1. CaY2Te4 (Pnma), temperature: 300: DFT (r2SCAN) phonon thermal conductivity along the c axis at room temperature from r2SCAN Boltzmann transport calculations 1.20 W/(m K)
2. stannite Cu2ZnSiTe4 (I-42m): AMSET without the carriers' screening of phonons (r2SCAN's bands fitted to HSE06's, with spin-orbit coupling) AMSET-calculated hole mobility μh at 600 K 131 cm²/Vs, maximum p-type power factor at 600 K from AMSET 31.0 μW/(cm K²), S (AMSET, p = 10¹⁹ cm⁻³, T = 600 K) 344 μV/K, dimensionless figure of merit at 600 K, optimized over hole concentration, for an assumed phonon thermal conductivity 1.06, second-best-axis μp at 600 K computed with AMSET 130 cm²/Vs, hole POP scattering rate at 600 K (undoped crystal) 27.1 per ps
3. orthorhombic lanthanum yttriate (Pnma): r2SCAN+rVV10 mass per unit volume 6.05 g cm⁻³, energy relative to competing phases 12 meV/atom, cohesive energy 7.24 eV per atom
4. Sr4SbI5 (C2/m): r2SCAN+rVV10 formation energy per atom -1.81 eV per atom
5. AgCd2InS4 (Pmn21), (110) surface: DFT (r2SCAN) IP 6.03 eV
6. YRh3 (P6_3/mmc), (10-10) surface plane: DFT (r2SCAN) γ_surf 1.95 J m⁻²
7. In5S5Cl (P2_1/m): HSE06 with spin-orbit coupling where it matters, at 300 K hole density-of-states effective mass (HSE06) 1.70 m0
8. ThAl3 (P6_3/mmc), (0001) surface plane: DFT (r2SCAN) γ_surf 1.31 J m⁻²
9. ScCo (Pm-3m), (110) surface: DFT (r2SCAN) vacuum work function 4.19 eV
10. Cu2Sn (P4/nmm): DFT (r2SCAN) intermediate-to-maximum principal plasma frequency ratio 1, flat-surface absorptance averaged over the solar spectrum 23 %, Q_LSP (−ε′/ε″) at 1550 nm 1.54, optical reflectance for 1550 nm light 90 %, difference in reflectivity between polarization directions at a wavelength of 1550 nm 2 points
11. ordered Mg0.25Zn0.75Te (I-42m), compare: mixture: DFT-LDA V_LDA 28.21 A^3/atom, formation energy in the local density approximation -0.494 eV per atom
12. Sc12Co6Al (Im-3), (100) surface plane: DFT (r2SCAN) γ_surf 1.50 J m⁻²